the reaction CH3CH2I* → CH2CH2I* + H* on Mo(110) precovered with 3.6 PF3 per nm² (1.12 nm² cell) was studied in optB88-vdW//rev-vdW-DF2 (remark: the same calculation in rev-vdW-DF2 missed its lab check on clean surfaces' barriers; the clean surface's value is doubtful; the saddle is mainly another motion than the bond's breaking; further bonds break past the saddle), where its transition-state energy relative to that on the clean surface, both referenced to the gas phase equals -0.21 eV.
Within r2SCAN+rVV10//rev-vdW-DF2, the ethyl-to-ethylene step CpRu(CO)2Et* → CpRu(CO)2(C2H4)* + H* on Ru(10-15) with a precoverage of 4.1 C2H5 per square nanometre (surface cell area 1.69 nm²) (remark: the same calculation in rev-vdW-DF2 missed its lab check on clean surfaces' barriers; it binds differently on the clean surface) is found to have a transition-state energy relative to that on the clean surface, both referenced to the gas phase of 1.46 eV.
the reaction Ir(EtCp)(chd)* + O* → Ir(EtCp)* + cyclo[CH(O)CHCH2CH2CHCH]* on Ir(111) precovered with 7.4 O per nm² (1.61 nm² cell, chd: 1,3-cyclohexadiene) was studied in RPBE//rev-vdW-DF2 (remark: the clean surface's value is doubtful; DFT didn't follow the whole path; it binds differently on the clean surface; the clean surface's cell may differ in width), where its transition-state energy relative to that on the clean surface, both referenced to the gas phase equals 1.26 eV.
Within RPBE//rev-vdW-DF2, the reaction Rh(C2H4)2(Cp)* → Rh(C2H4)(Cp)* + C2H4* on Rh(111) precovered with 12.7 H per nm² (surface cell area 1.57 nm²) (remark: only an estimate, as no saddle converged) is found to have a transition-state energy relative to that on the clean surface, both referenced to the gas phase of -0.20 eV.